First-principles data

Zn_i in 4H-SiC (in the lowest form on its migration path) was studied in DFT (PBEsol) (remark: a rival form or path lies close; not checked against measurements), where its lowest principal elastic dipole moment at charge 0 (positive sign: defect expands the lattice) equals 16.3 eV, its second-largest principal component of the elastic dipole tensor for charge state 0 (positive if the defect expands the lattice) equals 18.9 eV and its maximum eigenvalue of the elastic dipole tensor Pij for q = 0 (positive = expansive) equals 27.0 eV.

HN(CH3)2 adsorbed on Si-terminated ZrSi2(021) (axes c < a < b) was studied in detailed balance with unit sticking on rev-vdW-DF2 (remark: this method missed its lab check on binding energies), where its lg(k_des/s⁻¹) at T = 200 °C equals 6.7, its lg(k_des/s⁻¹) at T = 300 °C equals 8.5 and its lg(k_des/s⁻¹) at T = 400 °C equals 9.7.

Within transition-state theory on optB88-vdW//r2SCAN+rVV10, the reaction [C5H8N]* + Ru(EtCp)2 → EtCp* + [C5H8N]Ru(EtCp)* (Ru(EtCp)2 = bis(ethylcyclopentadienyl)ruthenium) at a full inhibitor layer of pentanenitrile (bound by BuCN → C5H8N* + ½ H2; 2.5 per nm²) on Ru(0001) (clean surface) (1.57 nm² cell, gas at 10 Pa) (remark: not checked against measurements; from a constrained structure, not a true saddle; with estimated vibrations) is found to have a log10 of the forward rate constant from the adsorbed state (s⁻¹) at 250 °C of -24.1.

Within LAK on r2SCAN geometries, an O atom (bonded to 2 In and 1 Ga at 1.79 to 2.16 Å) in amorphous 4:2:3 indium-gallium-zinc oxide (defect-free, quenched sample 1) (remark: such values missed their lab check; a learned potential made the glass; the sign means little, as η is near 1) is found to have an oxygen-17 quadrupolar coupling C_Q of -3.05 MHz.

Within HSE06 ΔSCF on r2SCAN+rVV10 geometries, an O atom (bonded to H and C; donating an H bond to O) of intact adsorbed acetylacetone (enol) on clean β-Si3N4(0001) surface (coverage 0.67 per nm²) (remark: not checked against measurements; the surface is metastable, as it has a lower form; at best metastable, as a reacted form is lower; less sure, as electrons probably drifted into a level that the hole pulls down) is found to have a core-level O 1s binding-energy shift (relative to O bonded to H and C in gaseous Hacac) of 1.19 eV.

The etch step COF2(g) → COF (on 1 O) + F (on 1 Ti) (COF2 breaking its C-F bond) on bare rutile TiO2(110) (1.15 nm² cell) was studied in transition-state theory on r2SCAN+rVV10 (remark: not checked against measurements; sensitive to the slab's thickness), where its log10 r (r in s⁻¹ per free site) from the gas phase at 1 Torr, 250 °C equals 0.7, its log10 r (r in s⁻¹ per free site) from the gas phase at 1 Torr, 600 °C equals 1.0, its log10 of the surface reaction rate constant in s⁻¹ at 25 °C, from the adsorbed state equals 0.2, its log10 of the surface reaction rate constant in s⁻¹ at 250 °C, from the adsorbed state equals 5.3 and its log10 of the surface reaction rate constant in s⁻¹ at 600 °C, from the adsorbed state equals 8.0.

a single Cu adatom on the Cu_0.75Ni_0.25 surface alloy on Cu(111) (alloyed in the top layer only) was studied in RPBE (remark: the same calculation in r2SCAN+rVV10 missed its lab check on metal adatoms; the added element's arrangement is assumed), where its adatom binding energy relative to the free atom (negative = bound) equals -2.399 eV.

Al_Ge in α-quartz GeO2 (P3121, no. 152) (in its lowest form at each charge) was studied in HSE06 hybrid DFT (remark: the supercell may bias an open shell's anisotropy; not checked against measurements), where its shift of the defect formation energy on -1.5% hydrostatic volume change, q = +1, Fermi level pinned at the valence band maximum equals 15 meV, its shift of the defect formation energy on +1.5% hydrostatic volume change, q = +1, Fermi level pinned at the valence band maximum equals -17 meV, its ΔE_form (-2% biaxial strain, (001) plane, q = +1, EF at VBM) equals 28 meV, its ΔE_form (+2% biaxial strain, (001) plane, q = +1, EF at VBM) equals -34 meV, its formation enthalpy change of the defect in charge state +1 with uniaxial loading along [100] to -1% strain, preferred orientation, Fermi energy at the valence-band edge equals 1 meV and its formation enthalpy change of the defect in charge state +1 with uniaxial loading along [100] to +1% strain, preferred orientation, Fermi energy at the valence-band edge equals -8 meV.